{"compound": "clean Si(001)-2×1", "system": "neutral Bi atom on Si's site, 2.36 nm² cell", "method": "r2SCAN+rVV10", "average Bi–host bond length for Bi in the sixth atomic layer [angstrom]": 2.62, "mean length of the Bi atom's bonds to the host (in the ninth atomic layer) [Å]": 2.62}